Computed values

[DFT-r2SCAN] amorphous InGaZnO4, Ga atom (bonded to 4 O; 3.95 Å from the defect) at an O vacancy holding one H (charge +1; as H on metal; the missing O was bonded to 2 In, 1 Ga and 1 Zn; nearest metals Ga at 2.0 Å, In at 2.3 Å, Zn at 2.3 Å, In at 2.4 Å and Zn at 3.3 Å) (remark: such values missed their lab check; a learned potential made the glass): C_Q(⁷¹Ga) = -18.1 MHz, asymmetry parameter η of the electric field gradient tensor = 0.72